Computed values

Crystal	Space group	Method	Remark	Energy of mixing from Pt3Ag2Cu2 and Pt3Au2Cu2 in the C2/m structure [meV/atom]
Pt3AgAuCu2	P1	HISS	doubtful: it includes the strain energy of another functional's geometry	-3.109